Simulation summary

LAK on r2SCAN geometries gives a Ga atom (bonded to 5 O at 1.81 to 2.12 Å) in amorphous InGaZnO4 quenched at 270 K/ps (defect-free, quenched sample 5) (remark: such values missed their lab check; a learned potential made the glass) a C_Q (e²qQ/h) of ⁷¹Ga of -22.4 MHz. r²SCAN gives a Ga atom (bonded to 5 O; 3.50 Å from the defect) at an O vacancy (charge +2; the missing O was bonded to 3 Ga; nearest metals Ga at 2.3 Å, Ga at 2.4 Å, Ga at 2.7 Å, Ga at 3.0 Å and Ga at 3.3 Å) in amorphous Ga2O3 (remark: such values missed their lab check; a learned potential made the glass) a C_Q (e²qQ/h) of ⁷¹Ga of -16.7 MHz and a η (EFG) of 0.17. LAK on r2SCAN geometries predicts that a Ga atom (bonded to 4 O; 3.74 Å from the defect) at interstitial H (charge -1; as H on metal; nearest metals Zn at 1.6 Å, Ga at 1.8 Å, In at 3.1 Å, Ga at 3.2 Å and Ga at 3.2 Å) in amorphous In-Ga-Zn oxide (In:Ga:Zn = 1:2:1) (remark: such values missed their lab check; a learned potential made the glass; usually not the lowest form at this charge) has a C_Q (e²qQ/h) of ⁷¹Ga of -17.8 MHz. HSE06 on r2SCAN geometries gives a Ga atom (bonded to 5 O; to 4 O without the defect; 3.57 Å from the defect) at an O vacancy holding one H (charge -1; as H on metal; the missing O was bonded to 1 In, 1 Ga and 2 Zn; nearest metals Ga at 1.5 Å, Zn at 1.9 Å, Zn at 2.6 Å, In at 2.7 Å and Ga at 3.6 Å) in amorphous In-Ga-Zn oxide (In:Ga:Zn = 1:3:2) (remark: such values missed their lab check; a learned potential made the glass; it may ionize in a larger cell; metals trap two of the electrons, and in HSE06 such forms are almost never as stable as charge +1) a C_Q (e²qQ/h) of ⁷¹Ga of 12.9 MHz. r2SCAN with semicore states predicts that a Ga atom (bonded to 5 O at 1.84 to 2.27 Å) in amorphous In-Ga-Zn oxide (In:Ga:Zn = 1:4:1) (defect-free, quenched sample 1) (remark: such values missed their lab check; a learned potential made the glass) has a C_Q (e²qQ/h) of ⁷¹Ga of -16.3 MHz. r²SCAN gives a Ga atom (bonded to 4 O at 1.82 to 1.89 Å) in a-InGaZnO (In:Ga:Zn = 2:2:1) (defect-free, quenched sample 3) (remark: such values missed their lab check; a learned potential made the glass) a C_Q (e²qQ/h) of ⁷¹Ga of 12.0 MHz and a η (EFG) of 0.22. HSE06 on r2SCAN geometries predicts that a Ga atom (bonded to 4 O; to 5 O without the defect; 3.42 Å from the defect) at an O vacancy holding one H (charge +1; as H on metal; the missing O was bonded to 1 In and 3 Ga; nearest metals Ga at 2.0 Å, In at 2.3 Å, Ga at 2.4 Å, Ga at 2.9 Å and In at 3.6 Å) in amorphous indium-gallium oxide (1:5 In:Ga) (remark: such values missed their lab check; a learned potential made the glass) has a C_Q (e²qQ/h) of ⁷¹Ga of -28.0 MHz. r²SCAN gives a Ga atom (bonded to 4 O at 1.81 to 1.90 Å) in amorphous In-Ga-Zn oxide (In:Ga:Zn = 1:3:6) (defect-free, quenched sample 1) (remark: such values missed their lab check; a learned potential made the glass) a C_Q (e²qQ/h) of ⁷¹Ga of -19.0 MHz and a η (EFG) of 0.67. LAK on r2SCAN geometries gives a Ga atom (bonded to 4 O; 3.76 Å from the defect) at interstitial H (charge -1; as H on metal; nearest metals Ga at 1.6 Å, In at 2.2 Å, Ga at 3.0 Å, Zn at 3.0 Å and Ga at 3.3 Å) in amorphous In-Ga-Zn oxide (In:Ga:Zn = 2:3:1) (remark: such values missed their lab check; a learned potential made the glass; usually not the lowest form at this charge; includes a lasting rearrangement of the glass) a C_Q (e²qQ/h) of ⁷¹Ga of -12.4 MHz. LAK on r2SCAN geometries gives a Ga atom (bonded to 4 O at 1.83 to 1.87 Å) in a-InGaZnO (In:Ga:Zn = 1:1:2) (defect-free, quenched sample 6) (remark: such values missed their lab check; a learned potential made the glass) a C_Q (e²qQ/h) of ⁷¹Ga of -15.0 MHz. HSE06 on r2SCAN geometries predicts that a Ga atom (bonded to 4 O; 3.18 Å from the defect) at an O vacancy holding two H (charge 0; as two H on metals; the missing O was bonded to 1 In and 3 Zn; nearest metals Zn at 1.9 Å, Zn at 2.1 Å, Zn at 2.3 Å, In at 2.6 Å and Zn at 3.1 Å) in amorphous In-Ga-Zn oxide (In:Ga:Zn = 1:1:4) (remark: such values missed their lab check; a learned potential made the glass) has a C_Q (e²qQ/h) of ⁷¹Ga of 11.9 MHz. HSE06 on r2SCAN geometries predicts that a Ga atom (bonded to 4 O and 1 H; to 5 O without the defect; 1.87 Å from the defect) at an O vacancy holding one H (charge +1; as H on metal; the missing O was bonded to 3 Ga; nearest metals Ga at 1.8 Å, Ga at 2.0 Å, Ga at 2.3 Å, Ga at 3.3 Å and Zn at 3.4 Å) in amorphous Ga-Zn oxide (Ga:Zn = 2:1) (remark: such values missed their lab check; a learned potential made the glass) has a C_Q (e²qQ/h) of ⁷¹Ga of 24.5 MHz.